Hg2SnSe4 (I-4) by DFT-r2SCAN -> energy of formation -0.3 eV per atom
Hf₄BN₃ (P6₃/mmc) by DFT-r2SCAN -> energy of formation -1.5 eV per atom